{"formula": "Pd", "xc": "LDA", "density of states N(E) averaged over approximately EF ± 0.2 eV [states/eV per atom]": 2.054, "mean carrier speed at the Fermi energy [10⁵ m/s]": 3.068}
{"formula": "Al", "case": "-1% uniaxial strain along [111]", "xc": "PBE", "density of states N(E) averaged over approximately EF ± 0.2 eV [states/eV per atom]": 0.392, "mean carrier speed at the Fermi energy [10⁵ m/s]": 15.00, "energy difference ΔE with respect to the unstrained lattice [meV atom⁻¹]": 0.355, "σ (uniaxial, tension positive) [GPa]": -0.956}
{"formula": "TaNiAl2", "sg": "I4/mmm", "xc": "PBE", "density of states N(E) averaged over approximately EF ± 0.2 eV [states/eV per atom]": 0.819, "mean carrier speed at the Fermi energy [10⁵ m/s]": 2.676}
{"formula": "SiTi", "sg": "Cmmm", "case": "-3% uniaxial strain along [001]", "xc": "PBEsol", "density of states N(E) averaged over approximately EF ± 0.2 eV [states/eV per atom]": 0.558, "energy difference ΔE with respect to the unstrained lattice [meV atom⁻¹]": 8.427, "σ (uniaxial, tension positive) [GPa]": -6.184}
{"formula": "Co₃Cu₂Pd", "sg": "P3m1", "xc": "PBE", "density of states N(E) averaged over approximately EF ± 0.2 eV [states/eV per atom]": 0.839, "spin polarization near EF [%]": -59.22, "largest single-site spin moment (m_max) [Bohr magnetons]": 1.785}
{"formula": "CsK", "sg": "Pm-3m", "xc": "r2SCAN", "density of states N(E) averaged over approximately EF ± 0.2 eV [states/eV per atom]": 0.941, "mean carrier speed at the Fermi energy [10⁵ m/s]": 4.811}
{"formula": "HfNbSe4", "sg": "P2/m", "case": "at 3 GPa", "xc": "PBE+D3(BJ)", "density of states N(E) averaged over approximately EF ± 0.2 eV [states/eV per atom]": 0.420}
{"formula": "Al₃Ga₃Zr₂", "sg": "I-4m2", "case": "+1.6% biaxial strain in the (001) plane", "xc": "r2SCAN", "density of states N(E) averaged over approximately EF ± 0.2 eV [states/eV per atom]": 0.261}
{"formula": "IrRu₃", "sg": "Imm2", "case": "+0.8% biaxial strain in the (100) plane", "xc": "r²SCAN+rVV10", "density of states N(E) averaged over approximately EF ± 0.2 eV [states/eV per atom]": 0.773, "mean carrier speed at the Fermi energy [10⁵ m/s]": 6.182}
{"formula": "InSbS4", "sg": "Cmmm", "case": "at 8 GPa", "xc": "PBEsol", "remark": "doubtful", "density of states N(E) averaged over approximately EF ± 0.2 eV [states/eV per atom]": 0.149}
{"formula": "VTaNbC3", "sg": "P3m1", "xc": "PBEsol", "density of states N(E) averaged over approximately EF ± 0.2 eV [states/eV per atom]": 0.404}
{"formula": "In2PSb", "sg": "R3m", "case": "at 1 GPa", "xc": "PBE", "remark": "doubtful", "density of states N(E) averaged over approximately EF ± 0.2 eV [states/eV per atom]": 0.060}
{"formula": "CuSi₂Zr", "sg": "P4/nmm", "case": "-2% biaxial strain in the (001) plane", "xc": "PW91", "density of states N(E) averaged over approximately EF ± 0.2 eV [states/eV per atom]": 0.361}
{"formula": "AuCa₃N", "sg": "Pm-3m", "xc": "PBEsol", "density of states N(E) averaged over approximately EF ± 0.2 eV [states/eV per atom]": 0.511, "GH [GPa]": 33.54, "Hill-averaged Young's modulus [GPa]": 84.76, "second-order elastic constant C11 [GPa]": 120.2, "second-order elastic constant C12 [GPa]": 29.53, "second-order elastic constant C44 [GPa]": 27.36}
{"formula": "GeIrLa", "sg": "I4₁md", "xc": "AM05", "density of states N(E) averaged over approximately EF ± 0.2 eV [states/eV per atom]": 0.538}
{"formula": "1T-RhTe2", "sg": "P-3m1", "xc": "r2SCAN", "density of states N(E) averaged over approximately EF ± 0.2 eV [states/eV per atom]": 0.541, "mean carrier speed at the Fermi energy [10⁵ m/s]": 6.186}
{"formula": "Mn₆N₂NiPt", "sg": "P4/mmm", "xc": "r2SCAN", "density of states N(E) averaged over approximately EF ± 0.2 eV [states/eV per atom]": 1.196}
{"formula": "HgPPt₅", "sg": "P4/mmm", "case": "+3.6% biaxial strain in the (001) plane, other dimensions held", "xc": "PBE", "density of states N(E) averaged over approximately EF ± 0.2 eV [states/eV per atom]": 0.592, "energy difference ΔE with respect to the unstrained lattice [meV atom⁻¹]": 54.58, "average of the two in-plane principal stresses (tension taken as positive) [GPa]": 13.26}
{"formula": "Si₂TaZr", "sg": "Pmmm", "xc": "LAK", "density of states N(E) averaged over approximately EF ± 0.2 eV [states/eV per atom]": 0.464, "mean carrier speed at the Fermi energy [10⁵ m/s]": 6.265}
{"formula": "Ba₂O₆RuTi", "sg": "Amm2", "case": "+1.5% biaxial strain in the (001) plane", "xc": "r2SCAN", "remark": "doubtful", "density of states N(E) averaged over approximately EF ± 0.2 eV [states/eV per atom]": 0.141, "largest single-site spin moment (m_max) [Bohr magnetons]": 1.405}
{"formula": "C₃Ge₂PbSi₄", "sg": "R3m", "case": "at 8 GPa", "xc": "GFN1-xTB (tight binding)", "density of states N(E) averaged over approximately EF ± 0.2 eV [states/eV per atom]": 0.087}
{"formula": "As₂BaNi₂", "sg": "I4/mmm", "case": "at 20 GPa", "xc": "r2SCAN", "density of states N(E) averaged over approximately EF ± 0.2 eV [states/eV per atom]": 0.515}
{"formula": "CMoNNb", "sg": "P3m1", "xc": "WC", "density of states N(E) averaged over approximately EF ± 0.2 eV [states/eV per atom]": 0.310, "mean carrier speed at the Fermi energy [10⁵ m/s]": 3.339}
{"formula": "C₂Ge₂Si₃Sn", "sg": "Pmm2", "case": "+1.5% uniaxial strain along [010], other dimensions held", "xc": "TPSS", "density of states N(E) averaged over approximately EF ± 0.2 eV [states/eV per atom]": 0.222}